r²SCAN run on monoclinic Na2AgBi3ZrS8 (C2/m, no. 12) finished: hole eff. mass (directional harmonic avg.) = 0.340 m0, ΔH_mix relative to Ag3Bi3ZrS8 (R-3m) and Na3Bi3ZrS8 (R-3m) = 3.623 meV per atom
mBEEF run on cubic FrK2As (Fm-3m, no. 225) (remark: doubtful) finished: hole eff. mass (directional harmonic avg.) = 0.496 m0
vdW-DF-cx run on trigonal MgCd3Zn2S6 (P31m, no. 157) finished: hole eff. mass (directional harmonic avg.) = 0.461 m0
r²SCAN run on tetragonal Ba4SnS5 (I4/m, no. 87) finished: hole eff. mass (directional harmonic avg.) = 0.576 m0, median optical excitation energy = 4.877 eV
r²SCAN+rVV10 run on orthorhombic Ti3Pt2NiGe3 (Imm2, no. 44) (remark: doubtful) finished: hole eff. mass (directional harmonic avg.) = 0.753 m0
r²SCAN run on monoclinic InGa5P2As4 (Pm, no. 6) finished: hole eff. mass (directional harmonic avg.) = 0.156 m0, isotropic shear modulus μ (Hill approximation) = 46.20 GPa, isotropic Young's modulus in the Voigt–Reuss–Hill (VRH) scheme = 114.7 GPa, ΔH_mix relative to In3PAs2 (Pm) and Ga3PAs2 (Pm) = 15.46 meV per atom, ν_H = 0.241, Vickers hardness (empirical model) = 6.977 GPa
r²SCAN run on FrAsSe3 (P21) finished: hole eff. mass (directional harmonic avg.) = 1.990 m0
r²SCAN+D3(BJ) run on CrS2 (R3m) finished: hole eff. mass (directional harmonic avg.) = 1.485 m0
PBEsol run on orthorhombic LaTaN2O (Pmc21, no. 26) (remark: doubtful) finished: hole eff. mass (directional harmonic avg.) = 1.481 m0
r²SCAN+D3(BJ) run on monoclinic PbMn2I6 (C2/m, no. 12) finished: hole eff. mass (directional harmonic avg.) = 0.919 m0, maximum local spin moment = 4.648 μB
TM run on rhombohedral Sn3PtS8 (R-3m, no. 166) finished: hole eff. mass (directional harmonic avg.) = 1.136 m0
PBEsol run on AlGaTeSe4 (I-4) finished: hole eff. mass (directional harmonic avg.) = 0.874 m0, isotropic shear modulus μ (Hill approximation) = 21.68 GPa, isotropic Young's modulus in the Voigt–Reuss–Hill (VRH) scheme = 49.81 GPa, max. Γ phonon freq. (computed cell) = 371.4 1/cm, ΔH_mix relative to Al2TeSe4 (I4/m) and Ga2TeSe4 (I4/m) = 1.313 meV per atom, ν_H = 0.149
r²SCAN run on tetragonal Ag4Cl2IBr (I-4, no. 82) finished: hole eff. mass (directional harmonic avg.) = 0.816 m0, isotropic shear modulus μ (Hill approximation) = 2.17 GPa, isotropic Young's modulus in the Voigt–Reuss–Hill (VRH) scheme = 6.38 GPa, max. Γ phonon freq. (computed cell) = 188.9 1/cm, ΔH_mix relative to Ag2ClBr (I-42d) and Ag2ClI (I-42d) = -0.167 meV per atom, ν_H = 0.468
r²SCAN run on Sn2SiTe2SeS (Cm) finished: hole eff. mass (directional harmonic avg.) = 0.177 m0
PBEsol run on orthorhombic Y2Cu2O2SeS (Imma, no. 74) finished: hole eff. mass (directional harmonic avg.) = 0.676 m0, isotropic shear modulus μ (Hill approximation) = 42.21 GPa, isotropic Young's modulus in the Voigt–Reuss–Hill (VRH) scheme = 110.5 GPa, max. Γ phonon freq. (computed cell) = 600.6 1/cm, ΔH_mix relative to YCuOSe (P4/nmm) and YCuOS (P4/nmm) = 3.832 meV per atom, ν_H = 0.309
r²SCAN+rVV10 run on monoclinic Bi3GaS3Se3 (Pm, no. 6) finished: hole eff. mass (directional harmonic avg.) = 0.604 m0